Simulation summary

When lead incorporated on the iron sublattice ($\mathrm{Pb_{Fe}}$) in rhombohedral FeBiSc$_{2}$O$_{6}$ in R3 (1 in 4) is calculated with PBEsol, the a-axis length is 5.487 angstrom, the c is 14.34 angstrom, the mean distance between the dopant and its 6 nearest neighbours is 2.201 angstrom and the relative change in volume per atom is 3.090 %.
We ran PET-OMat-S+D3(BJ) (machine-learned potential) on monoclinic SnHfS$_{2}$Se$_{2}$ in Pm and found that its bulk modulus B$_{0}$ is 36 GPa.